Calculated properties

With DD-PBE0 on HSE06 geometries, we obtain for the complex formed by a Nb dopant on a Hf site and H at an interstitial site in m-hafnium dioxide (charge -1, spin 1/2, about C1 symmetry, nucleus: O with 2 Hf at 2.01 to 2.09 Å, 1 Nb at 2.10 Å and 1 H at 2.13 Å, 2.1 Å from the atom with the most spin) an isotropic ¹⁷O hyperfine coupling a of 2.59 MHz, an axial ¹⁷O hyperfine coupling b (A∥ = a + 2b) of -4.14 MHz, a quadrupole coupling eQVzz/h of ¹⁷O of -1.97 MHz and a net spin on the atom (in its Voronoi cell) of 0.035 electrons.
Calculations on the elementary step SiH2Cl2(ads) → SiHCl2(ads) + H(ads) on CsCl-structured RuSi(110) terminated by both Ru and Si, at a trimethylenemethane precoverage of 2.1 nm⁻² (0.97 nm² cell, tmm: trimethylenemethane) with optB88-vdW//rev-vdW-DF2 (remark: the same calculation in rev-vdW-DF2 missed its lab check on clean surfaces' barriers; the surface itself rearranges; the layer rearranges into a higher form than its reference, and a lower one may exist; an adsorbed state may be short-lived; it may split as it lands) yield an activation barrier from the adsorbed reactant of 0.24 eV.
With RPA@PBEsol//r2SCAN+rVV10, we obtain for the reaction O(surface) + 2 HCl(g) → 2 Cl(surface) + H2O(g) on initially clean TiO2-ended tetragonal SrTiO3(001) slab in which 2.5 O nm⁻² have each been replaced by 2 Cl (lateral cell area of 1.21 nm²) (remark: not checked against measurements) a mean reaction energy (from zero up to this coverage) of -1.74 eV.
With PBEsol on HSE06 geometries, we obtain for an O vacancy (charge 0; at the interface; nearest its centre are O at 1.4 Å, Al at 1.8 Å and Ga at 1.9 Å) in a stack of Al2O3/In0.5Ga0.5As(001) with the substrate ending in a cation plane (remark: atoms' shifts narrowly missed their lab check; one small model of the interface; the alloy is an ordered stand-in; includes a wider rearrangement of the stack; its carriers may lie in a trap of the stack's own; atoms move off their sites) an initial-state As 3d binding-energy shift caused by the defect (one atom 3.2 Å from the defect's centre) of 0.00 eV, an initial-state O 1s binding-energy shift caused by the defect (one atom 3.3 Å from the defect's centre) of 1.21 eV, an initial-state As 3d binding-energy shift caused by the defect (one atom 3.4 Å from the defect's centre) of -0.48 eV, an initial-state O 1s binding-energy shift caused by the defect (one atom 3.4 Å from the defect's centre) of -0.22 eV, an initial-state Al 2p binding-energy shift caused by the defect (one atom 3.5 Å from the defect's centre) of 0.85 eV and an initial-state O 1s binding-energy shift caused by the defect (one atom 3.6 Å from the defect's centre) of -0.01 eV.